K2Pb3P (R-3m)
functional: r²SCAN+rVV10
remark: doubtful: it includes the strain energy of another functional's geometry
alloy formation enthalpy from the Fd-3m parent compounds KPb2 and KP2: -45.33 meV atom⁻¹

KPbP (Imma)
functional: r²SCAN
remark: doubtful: the cell and its end members may not have kept one structure
alloy formation enthalpy from the Fd-3m parent compounds KPb2 and KP2: -67.61 meV atom⁻¹

K2PbP3 (R-3m)
functional: r²SCAN
remark: doubtful: the cell and its end members may not have kept one structure
alloy formation enthalpy from the Fd-3m parent compounds KPb2 and KP2: -33.46 meV atom⁻¹